With LDA, we obtain for Ge substituting for Sb in K5CuSb2 (space group R-3m) (under +1.2% of biaxial strain in the (0001) plane (on the ordered crystal's own axes), 1 in 8) (remark: doubtful: it includes the strain energy of another functional's geometry) an energy of substitution of 1.94 eV. Calculations on Rb substituting for Ba (site 2 of 2) in Ba3Hf2SnO9 (space group P4/mmm) (1 in 6) with MACE-MPA-0 (machine-learned potential) yield an energy of substitution of 3.85 eV. With PBE, we obtain for niobium on the tantalum site (Nb_Ta) in TiTaAl2 (space group #47) (1-in-8 replacement) (remark: doubtful: it includes the strain energy of another functional's geometry) an energy of substitution of -0.17 eV. Calculations on silicon on the gallium site (Si_Ga) (site 1 of 2) in ordered In0.2Ga0.4Al0.4As (space group #8) (1-in-6 replacement) with LDA (remark: doubtful: it includes the strain energy of another functional's geometry) yield an energy of substitution of 1.27 eV. Calculations on antimony on the germanium site (Sb_Ge) (site 2 of 2) in ordered Hf0.5Zr0.5GeO4 (space group #5) (1-in-4 replacement) with PBEsol (remark: doubtful: it relaxed to a cell whose proportions differ from the given one's by over 8%) yield an energy of substitution of 2.65 eV. With MACE-MPA-0 (machine-learned potential), we obtain for gallium on the aluminum site (Ga_Al) in Hf4Al3 (space group #65) (1-in-12 replacement) an energy of substitution of -0.14 eV. With PET-OMat-S (machine-learned potential), we obtain for tungsten on the niobium site (W_Nb) in HfNbN2 (space group #164) (1-in-8 replacement) an energy of substitution of 2.05 eV. With MACE-MPA-0 (machine-learned potential), we obtain for Ga substituting for Ge in β-MoGe2 (space group I4/mmm) (1 in 18) an energy of substitution of 0.02 eV. With r2SCAN, we obtain for antimony on the germanium site (Sb_Ge) in ordered Ge0.5SiSn0.5C (space group #156) (1-in-9 replacement) an energy of substitution of 1.66 eV. With PBE+D3, we obtain for carbon on the phosphorus site (C_P) in ordered LiZnP0.5As0.5 (space group #160) (in-plane biaxial strain of +1.2%, (0001) orientation (pseudocubic {111}), 1-in-4 substitution) (remark: doubtful: it includes the strain energy of another functional's geometry) an energy of substitution of 3.78 eV. Calculations on mercury on the silicon site (Hg_Si) in SiAl7 (space group #123) (1-in-8 replacement) with PBE+D3(BJ) (remark: doubtful: it includes the strain energy of another functional's geometry) yield an energy of substitution of 0.42 eV. With MACE-MPA-0 (machine-learned potential), we obtain for nickel on the cobalt site (Ni_Co) (next to 6 Co, 1 Ge and 6 Si) in ordered CoGe0.25Si0.75 (space group #146) (1-in-16 replacement) an energy of substitution of 0.18 eV. With r2SCAN+rVV10, we obtain for C substituting for N (next to 3 Ge) in Hf3Ge3N8 (space group R3) (1 in 16) (remark: doubtful: it includes the strain energy of another functional's geometry) an energy of substitution of 2.02 eV. With revPBE, we obtain for B substituting for C in LiC (space group Immm) (under -1.5% of biaxial strain in the (100) plane, 1 in 16) (remark: doubtful: it includes the strain energy of another functional's geometry) an energy of substitution of 2.63 eV. Calculations on Zn substituting for Al in B2 AlRh (space group Pm-3m) (1 in 16) with MACE-MPA-0 (machine-learned potential) yield an energy of substitution of 1.00 eV. With r2SCAN, we obtain for indium on the zinc site (In_Zn) in Li2Pd4ZnSn (space group #166) (1-in-4 replacement) an energy of substitution of -0.25 eV. Calculations on germanium on the antimony site (Ge_Sb) (6-fold site) in CaSb2 (space group #11) (1-in-16 replacement) with PBEsol yield an energy of substitution of 0.33 eV. Calculations on selenium on the arsenic site (Se_As) (site 2 of 3) in GaAl5P3As3 (space group #1) (1-in-6 replacement) with PBE yield an energy of substitution of 0.38 eV. With PBE, we obtain for indium on the aluminum site (In_Al) in Co3RhAl4 (space group #229) (1-in-16 replacement) an energy of substitution of 2.10 eV. With LDA, we obtain for selenium on the sulfur site (Se_S) in lautite (CuAsS) (space group #62) (1-in-8 replacement) (remark: doubtful: it includes the strain energy of another functional's geometry) an energy of substitution of 0.43 eV. With r2SCAN, we obtain for oxygen on the fluorine site (O_F) (site 4 of 4) in GaAl2F9 (space group #65) (1-in-18 replacement) an energy of substitution of 3.71 eV. Calculations on Mo substituting for W in tetragonal WSi2 (space group I4/mmm) (under -2.4% of biaxial strain in the (001) plane, 1 in 9) with PET-OMAD-S (machine-learned potential) yield an energy of substitution of -0.50 eV. Calculations on carbon on the phosphorus site (C_P) (site 3 of 6) in Ga5BP6 (space group #156) (1-in-18 replacement) with MS2 (remark: doubtful: it includes the strain energy of another functional's geometry) yield an energy of substitution of 2.48 eV. With PBEsol, we obtain for boron on the carbon site (B_C) (site 5 of 5) in Hf2Si3C5 (space group #156) (1-in-15 replacement) an energy of substitution of 1.43 eV. With PBEsol, we obtain for Te substituting for Cl in a sheet of Ge4P2BrCl (1 in 4) an energy of substitution of 1.72 eV. Calculations on gallium on the tungsten site (Ga_W) in ordered W0.5Mo0.5SSe (space group #187) (1-in-4 replacement) with LDA (remark: doubtful: it includes the strain energy of another functional's geometry) yield an energy of substitution of 4.38 eV. Calculations on silicon on the arsenic site (Si_As) (site 3 of 3) in In6PAs5 (space group #3) (1-in-10 replacement) with LDA yield an energy of substitution of 1.39 eV. With PBEsol, we obtain for phosphorus on the sulfur site (P_S) in ordered Cd0.5Mg0.5S0.5Se0.5 (space group #25) (1-in-8 replacement) an energy of substitution of 2.83 eV. With SevenNet-0 (machine-learned potential), we obtain for zinc on a lattice site (Zn_Fe) in alpha-Fe (1-in-32 replacement) an energy of substitution of -0.34 eV. Calculations on zirconium on the hafnium site (Zr_Hf) in HfWCN (space group #156) (1-in-9 replacement) with PBE yield an energy of substitution of 0.03 eV. With MACE-MPA-0 (machine-learned potential), we obtain for S substituting for Cl (next to 2 Ti) in a sheet of ZnTiO2Cl2 (1 in 8) an energy of substitution of 1.88 eV. With SevenNet-0 (machine-learned potential), we obtain for sulfur on the nitrogen site (S_N) (site 2 of 2) in β-Si3N4 (1-in-24 replacement) an energy of substitution of 3.32 eV.